Formula; System; Theory; Remark; Result
initially clean m-HfO2(-111) after O → 2 Cl exchange at 0.8 O sites per nm²; reaction O(surface) + Cl2(g) → 2 Cl(surface) + 1/2 O2(g), in-plane supercell area: 1.31 nm2; rev-vdW-DF2//r2SCAN+rVV10; not checked against measurements; average ΔE of reaction over the coverage range from zero to the present coverage -1.38 eV
O/Al(111) with 7.3 O atoms nm⁻² adsorbed on the originally clean surface; reaction 1/2 O2(g) → O(surface), in-plane supercell area: 0.83 nm2; RPBE//r2SCAN+rVV10; r2SCAN+rVV10 missed its lab check; "average ΔE of reaction over the coverage range from zero to the present coverage -4.11 eV; mean ΔE_rxn from 4.8 nm⁻² up to this coverage -4.21 eV"
HBr-covered Si(100), 6.8 molecules/nm² adsorbed on the clean p(2×2) buckled-dimer reconstruction; reaction HBr(g) → HBr(surface, split or whole), in-plane supercell area: 1.18 nm2; rev-vdW-DF2//r2SCAN+rVV10; "r2SCAN+rVV10 missed its lab check on metals; a rebuilt layer, which a real surface needn't reach"; "average ΔE of reaction over the coverage range from zero to the present coverage -1.76 eV; mean ΔE_rxn from 5.1 nm⁻² up to this coverage -0.60 eV"